First-principles data

Task: estimate the r2SCAN result for an O atom (bonded to 2 Ga and 1 Zn; 3.31 Å from the defect) at an O vacancy (charge 0; the missing O was bonded to 1 In, 1 Ga and 2 Zn; nearest metals Ga at 1.7 Å, Zn at 1.7 Å, In at 2.6 Å, Zn at 2.8 Å and Ga at 3.7 Å) in amorphous phase of InGaZnO4 (3 K/ps quench) (remark: not checked against measurements; a learned potential made the glass; with the core hole its sign may differ).
Answer: initial-state O 1s binding-energy shift (relative to its element's mean in the defect-free film) 0.42 eV and initial-state O 1s binding-energy shift (relative to the same atom without the defect) 0.19 eV